Computed values

PBEsol+D3(BJ) gives CaMg2P2 (P-3m1) ([0001] axis strained by -3.6%, remaining dimensions unchanged) an elastic strain energy of 9.119 meV atom⁻¹ and a σ_uniaxial (tensile > 0) of -4.037 GPa. PET-OMat-S (machine-learned potential) predicts that CuMoO4-III (P-1) (-4.5% biaxial strain in the (010) plane) (remark: not the ground state) has an elastic strain energy of 26.78 meV atom⁻¹ and a direction-averaged in-plane stress σip (positive for tension) of -8.772 GPa. GGA-PBEsol gives ordered In1.5Al0.5O3 (P-6m2) ([11-20] axis strained by +1.6%, remaining dimensions unchanged) an elastic strain energy of 2.077 meV atom⁻¹ and a σ_uniaxial (tensile > 0) of 3.974 GPa. PET-OMat-S (machine-learned potential) gives Sr3Al2As4 (C2/c) (+1.5% equibiaxial strain in (100)) an elastic strain energy of 3.135 meV atom⁻¹ and a direction-averaged in-plane stress σip (positive for tension) of 1.181 GPa. MACE-MPA-0 (machine-learned potential) gives In3Ga2As4Sb (R3m) (-1% equibiaxial strain in (0001)) an elastic strain energy of 1.658 meV atom⁻¹ and a direction-averaged in-plane stress σip (positive for tension) of -0.934 GPa. SevenNet-l3i5 (machine-learned potential) predicts that GeSi3 (Pmma) (+2% uniaxial strain along [100]) has an elastic strain energy of 3.123 meV atom⁻¹ and a σ_uniaxial (tensile > 0) of 2.355 GPa. PET-OMat-S (machine-learned potential) predicts that MgCd4S2Se3 (Imm2) (+3% equibiaxial strain in (001)) has an elastic strain energy of 6.737 meV atom⁻¹ and a direction-averaged in-plane stress σip (positive for tension) of 1.285 GPa. vdW-DF predicts that YFI2 (P63/mmc) (-1.5% equibiaxial strain in (11-20)) has an elastic strain energy of 1.982 meV atom⁻¹ and a direction-averaged in-plane stress σip (positive for tension) of -0.735 GPa. EAM (force field) predicts that ZrNi6Al (P4/mmm) (+3% equibiaxial strain in (110)) has an elastic strain energy of 14.09 meV atom⁻¹ and a direction-averaged in-plane stress σip (positive for tension) of 5.713 GPa. r2SCAN+D3(BJ) predicts that TiPt2S3Se3 (Cm) (-2.25% biaxial (001) strain at constant perpendicular cell length) has an elastic strain energy of 12.83 meV atom⁻¹ and a direction-averaged in-plane stress σip (positive for tension) of -4.676 GPa. GGA-PBEsol predicts that GaBiO4 (Cmmm) (+4.5% shear strain between [100] and [001]) has an elastic strain energy of 4.322 meV atom⁻¹ and a σ_shear of 2.594 GPa. GGA-PBEsol predicts that WSe3 (Pm-3m) (+2.4% biaxial (001) strain at constant perpendicular cell length) (remark: doubtful) has an elastic strain energy of 18.42 meV atom⁻¹. GGA-PBEsol predicts that LuTaS4 (C2/c) (+0.5% uniaxial strain parallel to [001]) has an elastic strain energy of 0.205 meV atom⁻¹ and a σ_uniaxial (tensile > 0) of 0.650 GPa. LDA predicts that KGaSe2 (C2/c) (+2.4% biaxial (001) strain at constant perpendicular cell length) has an elastic strain energy of 3.984 meV atom⁻¹ and a direction-averaged in-plane stress σip (positive for tension) of 0.886 GPa. LDA predicts that ScAlO3 (P21/m) (+3% biaxial (100) strain at constant perpendicular cell length) has an elastic strain energy of 23.33 meV atom⁻¹ and a direction-averaged in-plane stress σip (positive for tension) of 10.26 GPa. SevenNet-l3i5+D3(BJ) (machine-learned potential) predicts that SrNbNO2 (I4cm) (-1% uniaxial strain parallel to [110]) has an elastic strain energy of 0.868 meV atom⁻¹ and a σ_uniaxial (tensile > 0) of -2.041 GPa.